Simulation summary

Calculations on Zn-W codoped zincblende GaN with 12.5% and 4.17% of the cations replaced, respectively (0 GPa, Ga40Zn6W2N48 quasirandom supercell, single configuration) with r2SCAN+rVV10 yield an ECN of Ga of 3.9, a mean Ga bond length of 1.943 angstrom, an ECN of Zn of 3.7, a mean Zn bond length of 2.003 angstrom, an ECN of W of 4.0 and a mean W bond length of 1.872 angstrom.